Compound  Symmetry  System  experiment  Theory  Remark  Result
KBaSb  F-43m, No. 216  -  -  DFT-PBEsol  -  K0 21 GPa
zinc-blende ZnS  F-43m  -2% uniaxial strain along [001]  -  PET-MAD-S 1.6 (machine-learned potential)  -  strain energy 1.270 meV atom⁻¹; uniaxial stress (tension positive) -1.051 GPa
AlGa3S2Se4  Cm, No. 8  -  -  DFT-r2SCAN  -  average electronic part of the relative permittivity 4.933; long-wavelength refractive index n∞ averaged over polarisation directions 2.221
Ba5Mg  P-62m, No. 189  -  -  DFT (LDA)  -  near-Fermi-level density of states (DOS, window half-width ≈ 0.2 eV) 1.337 states/eV per atom
ScNbRuFe  F-43m  -  -  DFT-r2SCAN  -  near-Fermi-level density of states (DOS, window half-width ≈ 0.2 eV) 0.186 states/eV per atom; average Fermi velocity 4.240 10⁵ m/s
TaPt5  C2/m  +3% biaxial strain in the (001) plane, other dimensions held  -  EAM (force field)  -  strain energy 34.05 meV atom⁻¹; average in-plane stress (tensile positive) 10.32 GPa
Nb4Pd  C2/m  -  -  DFT-PBEsol  without LO-TO splitting  highest-frequency Γ mode without LO–TO splitting 222 cm^-1
scheelite-type YVO4  -  -  YVO4 (I41/amd): band gap 3.5 eV (host of activated phosphor)  DFT-HSE06  -  calculated VBM–CBM gap 4.5 eV
Cu2TlAlSeS3  P1, No. 1  -  -  DFT (LDA)  doubtful: it includes the strain energy of another functional's geometry  ΔHf -0.6 eV/atom
Ca2RhCuGa  Imm2, No. 44  at 1.5 GPa  -  DFT-HSE06  -  calculated VBM–CBM gap 0.0 eV
Cd4ZnSTe4  R3m, No. 160  -  -  DFT-r2SCAN  -  ΔHf -0.6 eV/atom
Nb2Ni4Al3Ge3  I4/mmm, No. 139  at 10 GPa  -  MACE-MPA-0 (machine-learned potential)  -  volume 13 Å³ per atom
Mg2HgZn3Te6  P3m1, No. 156  keeping the Cd2HgZn3Te6 lattice  -  DFT-r2SCAN  -  nearest-neighbor distance averaged over all atoms 2.710 Å; average distance from the Mg site to its 4 nearest neighbors 2.785 Å
Rb4Au4Se2TeS  Imm2, No. 44  at 2 GPa  -  DFT-r2SCAN  -  distance from Te to its farthest first-shell neighbor 2.580 Å; ΔV/V -10.11 %
ZrMoN  Pmn21, No. 31  -  -  DFT-PBEsol  -  near-Fermi-level density of states (DOS, window half-width ≈ 0.2 eV) 0.552 states/eV per atom; G_VRH 121.8 GPa; E_VRH 313.2 GPa; direction-averaged Drude plasma frequency 4.248 eV; bulk resistivity × MFP, directional mean 11.82 10⁻¹⁶ Ω m²; Voigt-Reuss-Hill Poisson ratio ν_VRH 0.285
In2LuAlS6  R3, No. 146  -  -  DFT-PBEsol  -  ΔHf -1.1 eV/atom
CuPt4  I4/m  +1.6% biaxial strain in the (001) plane, other dimensions held  -  DFT-PBEsol  -  lowest Γ-point phonon frequency excluding acoustic modes (imaginary reported as negative) 94.87 cm^-1
Rb2GeSeTe  P21/m, No. 11  keeping the K2GeSeTe lattice  -  DFT-PBEsol  -  nearest-neighbor distance averaged over all atoms 2.822 Å; mean distance between the Rb site and its first-shell neighbors 3.388 Å
NaAlSe2  I-42d, No. 122  -  -  DFT-PBEsol  -  C11 66.60 GPa; C12 24.78 GPa; C13 26.42 GPa; C33 24.11 GPa; C44 17.03 GPa; hole conductivity effective mass (directional harmonic mean) 0.547 m_0
AgCu2Sn  I-4m2, No. 119  -  -  DFT-HSE06  -  near-Fermi-level density of states (DOS, window half-width ≈ 0.2 eV) 0.211 states/eV per atom; average Fermi velocity 11.78 10⁵ m/s
Zn4SSe2Te  P-4m2, No. 115  -  -  Stillinger-Weber (force field)  -  K0 84 GPa
Mo6PtGa  Pm-3, No. 200  -  -  DFT-HSE06  -  ΔHf -0.1 eV/atom
Ta4GaSiN2  P-6m2  -  -  DFT-r2SCAN  -  density ρ 13.15 g/cm^3; nearest-neighbor distance averaged over all atoms 2.329 Å; lattice parameter a 2.982 Å; unit cell dimension c 13.94 Å; average distance from the Ta site to its 3 nearest neighbors 2.197 Å
Li2ZnSiTe4  I-42m, No. 121  -  -  DFT-PBEsol  -  C33 41.73 GPa; C44 9.27 GPa; Voigt-Reuss-Hill Poisson ratio ν_VRH 0.338; longitudinal sound velocity vl (polycrystalline) 3.225 km/s; vt (polycrystal) 1.595 km/s; Debye characteristic temperature from elastic data 175.1 K
Zn3Pb2SiP6  C2, No. 5  -  -  DFT-PBEsol  -  ΔHf -0.1 eV/atom
HfZrS3Te  Cm, No. 8  +0.75% (100) biaxial strain  -  rVV10  without LO-TO splitting  highest-frequency Γ mode without LO–TO splitting 294 cm^-1
Mg4LaZn3  P4/mmm  -  -  DFT-PBEsol  doubtful: the cell is unstable against strain in DFT  C11 41.93 GPa; C12 64.08 GPa; C13 41.39 GPa; C33 64.91 GPa; C44 19.06 GPa
YScSn2  Amm2  -  -  DFT (LDA)  -  volume 24 Å³ per atom
W2IrRh  Cmmm, No. 65  -  -  DFT-r2SCAN  -  calculated VBM–CBM gap 0.0 eV
AgTl2AsS2  I-4m2, No. 119  at 1 GPa  -  DFT-HSE06  -  lowest Γ-point phonon frequency excluding acoustic modes (imaginary reported as negative) 27.35 cm^-1
BaSeSO6  R3, No. 146  -0.8% (0001) biaxial strain  -  HSE06+D3  -  lattice parameter a 6.343 Å; unit cell dimension c 17.32 Å; density ρ 2.843 g/cm^3; nearest-neighbor distance averaged over all atoms 1.655 Å; shortest bond length from S to its first coordination sphere 1.437 Å; distance from S to its farthest first-shell neighbor 1.437 Å
TaTiW8  P-1, No. 2  -  -  EAM (force field)  -  vt (polycrystal) 2.737 km/s; Debye characteristic temperature from elastic data 359.0 K